| Crystal | System | Method | Remark | Deformation energy of the surface [eV] | Deformation energy of the adsorbate [eV] | Interaction energy of the strained adsorbate and surface in the distortion/interaction analysis [eV] | Nonlocal correlation contribution to the adsorption energy (dispersion) [eV] |
|---|---|---|---|---|---|---|---|
| SiMe3(OMe) adsorbed on amorphous SiO2 with 4.1 F per nm² | coverage 0.69 per nm², intact | r²SCAN+rVV10 | one small patch, and a learned potential made the glass; the surface is metastable, as it has a lower form | 0.12 | 0.05 | -0.85 | -0.50 |